Computed values

Task: estimate the rev-vdW-DF2 result for the conversion of adsorbed CH<sub>3</sub>CH<sub>2</sub>OH and adsorbed chlorine into adsorbed CH<sub>3</sub>CH<sub>2</sub>O and adsorbed HCl on W(110) (remark: a lower path, on which other bonds change too, may exist).
Answer: O-H distance in the transition state (breaking bond) 3.95 Å, H-Cl distance in the transition state (forming bond) 1.31 Å, magnitude of the transition state's imaginary frequency (rigid slab) 114 cm-1, net Bader charge on the adsorbate in the transition state -0.52 e and zero-point correction to the forward barrier -0.14 eV

Q: What does rev-vdW-DF2 give for the conversion of adsorbed H<sub>2</sub>O and adsorbed chlorine into adsorbed HCl and adsorbed OH on Rh(211) (remark: freeing the products takes more than this barrier; a reactant or product has no intact minimum)?
A: The O-H distance in the transition state (breaking bond) is 1.70 Å, the H-Cl distance in the transition state (forming bond) is 1.38 Å, the magnitude of the transition state's imaginary frequency (rigid slab) is 171 cm-1, the net Bader charge on the adsorbate in the transition state is -0.44 e and the zero-point correction to the forward barrier is -0.11 eV.

Q: What does rev-vdW-DF2 give for the reaction CH2OH* → HCHO* + H* on Si-terminated tetragonal MoSi2(112)?
A: The O-H distance in the transition state (breaking bond) is 1.29 Å, the magnitude of the transition state's imaginary frequency (rigid slab) is 1238 cm-1, the net Bader charge on the adsorbate in the transition state is -1.07 e and the zero-point correction to the forward barrier is -0.16 eV.

Task: estimate the rev-vdW-DF2 result for the conversion of adsorbed HCOOH and adsorbed fluorine into adsorbed HCOO and adsorbed HF on Mo(111).
Answer: O-H distance in the transition state (breaking bond) 1.21 Å, H-F distance in the transition state (forming bond) 1.17 Å, magnitude of the transition state's imaginary frequency (rigid slab) 282 cm-1, net Bader charge on the adsorbate in the transition state -1.03 e and zero-point correction to the forward barrier -0.06 eV

Q: What does rev-vdW-DF2 give for the reaction iPr-amd* + CH3CH2OH* → HiPr-amd* + CH3CH2O* on Co(0001) (HiPr-amd: N,N'-diisopropylacetamidine, iPr-amd: N,N'-diisopropylacetamidinate)?
A: The O-H distance in the transition state (breaking bond) is 1.17 Å, the N-H distance in the transition state (forming bond) is 1.33 Å, the magnitude of the transition state's imaginary frequency (rigid slab) is 692 cm-1, the net Bader charge on the adsorbate in the transition state is -0.57 e and the zero-point correction to the forward barrier is -0.09 eV.

Task: estimate the rev-vdW-DF2 result for HCOOH* dissociation to HCOO* and H* on the PhEt-covered Ru(0001) surface (1.3 PhEt/nm²) (1.59 nm² cell, PhEt: ethylbenzene).
Answer: O-H distance in the transition state (breaking bond) 1.35 Å, magnitude of the transition state's imaginary frequency (rigid slab) 1039 cm-1, net Bader charge on the adsorbate in the transition state -0.42 e and zero-point correction to the forward barrier -0.17 eV

Task: estimate the rev-vdW-DF2 result for COH* → CO* + H* on Ni(111).
Answer: O-H distance in the transition state (breaking bond) 1.31 Å, magnitude of the transition state's imaginary frequency (rigid slab) 1617 cm-1, net Bader charge on the adsorbate in the transition state -0.33 e and zero-point correction to the forward barrier -0.19 eV

Task: estimate the rev-vdW-DF2 result for the conversion of adsorbed HCOOH and adsorbed chlorine into adsorbed HCOO and adsorbed HCl on Cu(111).
Answer: O-H distance in the transition state (breaking bond) 3.13 Å, H-Cl distance in the transition state (forming bond) 1.30 Å, magnitude of the transition state's imaginary frequency (rigid slab) 36 cm-1, net Bader charge on the adsorbate in the transition state -0.64 e and zero-point correction to the forward barrier -0.10 eV

Task: estimate the rev-vdW-DF2 result for the surface reaction H<sub>2</sub>O* + Cl* → HCl* + OH* on the Al-terminated Al<sub>3</sub>Ta(110) surface.
Answer: O-H distance in the transition state (breaking bond) 1.40 Å, H-Cl distance in the transition state (forming bond) 1.46 Å, magnitude of the transition state's imaginary frequency (rigid slab) 226 cm-1, net Bader charge on the adsorbate in the transition state -0.97 e and zero-point correction to the forward barrier -0.12 eV

Q: What does rev-vdW-DF2 give for the surface reaction COH_ads → CO_ads + H_ads on IrAl(110), Al/Ir termination (remark: the saddle is mainly another motion than the bond's breaking)?
A: The O-H distance in the transition state (breaking bond) is 1.00 Å, the magnitude of the transition state's imaginary frequency (rigid slab) is 133 cm-1, the net Bader charge on the adsorbate in the transition state is -0.09 e and the zero-point correction to the forward barrier is -0.05 eV.

Q: What does rev-vdW-DF2 give for the step in which adsorbed H<sub>2</sub>O and adsorbed I react to give adsorbed HI and adsorbed OH on Al/Rh-terminated RhAl(110)?
A: The O-H distance in the transition state (breaking bond) is 4.21 Å, the H-I distance in the transition state (forming bond) is 1.65 Å, the magnitude of the transition state's imaginary frequency (rigid slab) is 97 cm-1, the net Bader charge on the adsorbate in the transition state is -0.64 e and the zero-point correction to the forward barrier is -0.13 eV.

Q: What does rev-vdW-DF2 give for CHOH* → HCO* + H* on Pt(111)?
A: The O-H distance in the transition state (breaking bond) is 1.35 Å, the magnitude of the transition state's imaginary frequency (rigid slab) is 897 cm-1, the net Bader charge on the adsorbate in the transition state is 0.21 e and the zero-point correction to the forward barrier is -0.17 eV.

Task: estimate the rev-vdW-DF2 result for CCOH* → CCO* + H* on Ir(211).
Answer: O-H distance in the transition state (breaking bond) 1.39 Å, magnitude of the transition state's imaginary frequency (rigid slab) 1184 cm-1, net Bader charge on the adsorbate in the transition state -0.40 e and zero-point correction to the forward barrier -0.19 eV

Task: estimate the rev-vdW-DF2 result for the reaction H2O* + O* → 2 OH* on Ni-terminated δ-Ni2Si(100) (axes b < a < c).
Answer: O-H distance in the transition state (breaking bond) 1.13 Å, H-O distance in the transition state (forming bond) 1.35 Å, magnitude of the transition state's imaginary frequency (rigid slab) 372 cm-1, net Bader charge on the adsorbate in the transition state -1.38 e and zero-point correction to the forward barrier -0.10 eV

Task: estimate the rev-vdW-DF2 result for the surface reaction COOH_ads → CO<sub>2</sub>_ads + H_ads on CoAl(110), Al/Co termination.
Answer: O-H distance in the transition state (breaking bond) 1.44 Å, magnitude of the transition state's imaginary frequency (rigid slab) 1311 cm-1, net Bader charge on the adsorbate in the transition state -1.03 e and zero-point correction to the forward barrier -0.23 eV

Task: estimate the rev-vdW-DF2 result for the reaction Hdmap* → dmap* + H* on Ni/Si-terminated NiSi(010) (axes b < a < c) (Hdmap: 1-dimethylamino-2-propanol, dmap: 1-dimethylamino-2-propoxide).
Answer: O-H distance in the transition state (breaking bond) 1.20 Å, magnitude of the transition state's imaginary frequency (rigid slab) 1074 cm-1, net Bader charge on the adsorbate in the transition state -0.41 e and zero-point correction to the forward barrier -0.15 eV